Simulation summary

crystal  space group  theory  remark  net magnetic moment [μB per atom]
CaSmBi2  No. 166  DFT-PBEsol  4f moments left out  0.00